Task: estimate the r2SCAN+rVV10 result for a free-standing (100) film of 6 cation layers cut from polar orthorhombic (Pca21) HfO2 (polar axis c, bare) (remark: not checked against measurements).
Answer: bond length averaged over cation layer 1 as counted from each of the two surfaces 2.046 Å, bond length averaged over cation layer 2 as counted from each of the two surfaces 2.108 Å and bond length averaged over cation layer 3 as counted from each of the two surfaces 2.121 Å

Q: What does r2SCAN+rVV10 give for an unsupported 2-cation-layer ZrO2 (001) slab cleaved from the centrosymmetric orthorhombic Pbcn phase (indexed on a 5.0 × 5.6 × 5.2 Å cell, bare) (remark: not checked against measurements; the Pbcn crystal isn't quite a minimum; the film left that phase as it relaxed, and what it became depends on the search)?
A: The bond length averaged over cation layer 1 as counted from each of the two surfaces is 2.048 Å.

Task: estimate the r2SCAN+rVV10 result for a free-standing rock-salt (Fm-3m) MgO(100) slab with 8 cation layers (2×2 cell, with 1 × (O added as a peroxide) on each face per 35 Å² cell) (remark: not checked against measurements).
Answer: bond length averaged over cation layer 1 as counted from each of the two surfaces 2.096 Å, bond length averaged over cation layer 2 as counted from each of the two surfaces 2.092 Å, bond length averaged over cation layer 3 as counted from each of the two surfaces 2.095 Å and bond length averaged over cation layer 4 as counted from each of the two surfaces 2.093 Å

Task: estimate the r2SCAN+rVV10 result for a vacuum-separated Hf0.5Zr0.5O2 (110) slab containing 8 cation planes and constructed from the non-centrosymmetric orthorhombic structure (space group Pca2_1) (polar axis c, Hf and Zr in alternate planes, with 3 HCl taken up on each face per 37 Å² cell) (remark: not checked against measurements).
Answer: bond length averaged over cation layer 1 as counted from each of the two surfaces 2.218 Å, bond length averaged over cation layer 2 as counted from each of the two surfaces 2.142 Å, bond length averaged over cation layer 3 as counted from each of the two surfaces 2.137 Å and bond length averaged over cation layer 4 as counted from each of the two surfaces 2.134 Å

Task: estimate the r2SCAN+rVV10 result for a freestanding rutile-type TiO2 (P42/mnm) nanosheet with (100) faces and a thickness of 10 cation layers (bare) (remark: not checked against measurements).
Answer: mean bond length in cation plane 1 from the higher-E_vac surface 1.883 Å, mean bond length in cation plane 2 from the higher-E_vac surface 1.939 Å, mean bond length in cation plane 3 from the higher-E_vac surface 1.951 Å, mean bond length in cation plane 4 from the higher-E_vac surface 1.952 Å, mean bond length in cation plane 5 from the higher-E_vac surface 1.953 Å and mean bond length in cation plane 6 from the higher-E_vac surface 1.953 Å

Q: What does r2SCAN+rVV10 give for a free-standing α-Al2O3(10-10) slab (corundum, R-3c) with 12 cation layers (indexed on a 4.8 × 4.8 × 13.0 Å cell, with 3 H2O taken up on each face per 62 Å² cell) (remark: not checked against measurements)?
A: The bond length averaged over cation layer 1 as counted from each of the two surfaces is 1.858 Å, the bond length averaged over cation layer 2 as counted from each of the two surfaces is 1.887 Å, the bond length averaged over cation layer 3 as counted from each of the two surfaces is 1.893 Å, the bond length averaged over cation layer 4 as counted from each of the two surfaces is 1.901 Å, the bond length averaged over cation layer 5 as counted from each of the two surfaces is 1.899 Å and the bond length averaged over cation layer 6 as counted from each of the two surfaces is 1.898 Å.

Q: What does r2SCAN+rVV10 give for a freestanding rutile-type SnO2 (P42/mnm) nanosheet with (110) faces and a thickness of 4 cation layers (in-plane lattice relaxed, with areas as cut, bare) (remark: not checked against measurements)?
A: The bond length averaged over cation layer 1 as counted from each of the two surfaces is 2.047 Å and the bond length averaged over cation layer 2 as counted from each of the two surfaces is 2.059 Å.